Calculated properties

* Ga4Ge2SeS [I-4, #82]: SOGGA11-X atomic volume 23.3 Å^3/atom
* LaMnAl11 [P-1, #2], Hg_Al center (next to 10 Al), 1 of 22 replaced: HSE03 average DOS within approximately ±0.4 eV of the Fermi level 0.385 states/eV per atom